Calculated properties

We ran HSE06 on the (100) face of Ag3 Au4 Sn2 (C2/m) (film thickness 17.5 Å) and found that its calculated Eg is 0.0 eV.